Calculated properties

G₀W₀@r2SCAN + r2SCAN relaxation energies gives indium replacing carbon in silicon carbodiimide nitride (Si2CN4) (Aea2, no. 41) (remark: the carriers may be the host's own; a charge may not be stable; the host's gap may be too narrow; not converged with the cell's size; not checked against measurements) a (1−/2−) defect level above the top of the valence band of 4.96 eV.
r2SCAN+rVV10 gives Zr/Cu(100) (single adatom) a minimum adatom–Cu distance at the TS of the lowest-barrier hop of 2.40 Å, an adatom z coordinate at the saddle point of the easiest hop, with the clean surface's topmost atom at z = 0 of 1.78 Å, a q_Bader at the saddle point of the easiest hop of 1.07 e and a magnitude of the adatom's Hirshfeld spin moment at the transition state of the lowest-barrier hop of 1.14 μ_B.
rev-vdW-DF2//r2SCAN+rVV10 predicts that the etch step *Ga + *SbH2 + HBr(g) → *Ga-Br + SbH3(g) (HBr turning SbH2 into SbH3; once the site has reacted with 2 HBr) on clean GaSb(110) (1.58 nm² cell) (remark: not checked against measurements; a better way to the gas may need less; a higher saddle may lie on the way; the barrier may be largely the molecule's release from another site; the saddle covers only a later part of the step) has an overall reaction barrier, taken as the greatest climb from any state to a later one on the energy profile including desorption of 0.92 eV.
r2SCAN with semicore states gives an O atom (bonded to 4 In at 2.14 to 2.26 Å) in amorphous InZnO_x (In/Zn = 2/1) (defect-free, quenched sample 8) (remark: such values missed their lab check; a learned potential made the glass) a ¹⁷O quadrupolar coupling constant C_Q of 1.62 MHz.
HSE06 gives titanium replacing aluminum paired with gallium replacing aluminum in wurtzite aluminium nitride (P63mc, no. 186) (charge 0, spin 1/2, about C1 symmetry, nucleus: Al with 4 N at 1.88 to 1.90 Å, 3.0 Å from the atom with the most spin) (remark: the isotropic part lacks core polarization) a smallest-magnitude principal value of the ²⁷Al hyperfine tensor of 8.54 MHz, an intermediate-magnitude principal component of A(²⁷Al) of 9.12 MHz and a principal ²⁷Al hyperfine coupling of largest magnitude of 10.8 MHz.
HSE06 gives N on O's site with added H near the interface of amorphous Al2O3 on β-Ga2O3(-201) (5.9 Å into the β-Ga2O3 from interface 1) (remark: one site in one model; shallow levels aren't counted; its depth differs with its charge) a lowest-formation-energy charge state, E_F at VBM of β-Ga2O3 of 1 e and a most stable charge state q with Fermi level at the conduction-band minimum of β-Ga2O3 of 0.00 e.
HISS + one-dimensional multiphonon theory with HSE06 coupling predicts that a substitutional carbon impurity paired with a substitutional bismuth impurity in α-germanium (net spin 0 μB at charge +1 and 1 μB at charge 0) (remark: from an extrapolated curve; near or past the s-wave limit, so it only shows fast capture; such values missed their lab check badly, and real capture can be far faster) has an electron capture cross-section σ_n at 300 K via direct multiphonon emission, defect charge q = +1 before capture of 9.4e-14 cm².
r2SCAN+rVV10 gives cubic zinc-blende ZnO with 8.33% of the cations substituted by Na and 8.33% by Y (stress-free, one quasi-random Zn40Na4Y4O48 cell) (remark: not checked against measurements) an a lattice parameter of 4.620 Å.
transition-state theory on r2SCAN+rVV10 gives the Mg monomer at an A step (square microfacet) on Ir(111) (remark: this method missed its lab check on barriers) an on-terrace surface-diffusion hopping rate per path at 25 °C of 2.6e+10 s⁻¹ and an on-terrace surface-diffusion hopping rate per path at 100 °C of 6.8e+10 s⁻¹.
PBEsol gives monoclinic (P21/c) Hf0.75Zr0.25O2 with Al on 6.25% of the cation sites and compensating vacancies on 1.56% of the O sites (stress-free, one quasi-random Hf23Zr7Al2O63 cell) (remark: not checked against measurements) a min(a_pc, b_pc, c_pc) of 5.102 Å, an intermediate edge length of the pseudocubic cell of 5.145 Å and a pseudocubic long-axis length of 5.277 Å.
HSE06 + one-dimensional multiphonon theory predicts that an interstitial copper atom paired with boron replacing silicon in alpha-quartz silicon dioxide (P3221, no. 154) (net spin 1 μB at charge +1 and 0 μB at charge 0) (remark: from an extrapolated curve; depends on where the coupling is taken; such values missed their lab check badly, and real capture can be far faster) has a direct multiphonon hole capture cross-section at 300 K, charge state 0 of 3.2e-19 cm², a direct multiphonon hole capture cross-section at 150 K, charge state 0 of 1.2e-19 cm², a direct multiphonon hole capture cross-section at 450 K, charge state 0 of 9.2e-19 cm², a direct multiphonon rate coefficient for hole capture at T = 300 K into the defect with initial charge q = 0 of 1.8e-12 cm³/s and an apparent activation energy E_σ for hole capture at charge 0, from the cross-section near 300 K of 0.05 eV.
rev-vdW-DF2//r2SCAN+rVV10 predicts that the reaction Zr(HCOO)* + F* + HCOOH(g) → Zr(HCOO)2* + HF(g) at a top Zr atom (originally bonded to 6 F; already out on the surface, 6.4 Å from its lattice site) on fluorinated monoclinic ZrO2(-111) surface at a F coverage of 18.0 nm⁻² (in a rebuilt form of the surface, 1.33 nm² cell) (remark: not checked against measurements; includes a rearrangement of the surface; the surface has many rebuilt forms, and lower ones may exist; the surface is metastable, as it has a lower form) has a ligand uptake energy (negative = exothermic) of -0.26 eV.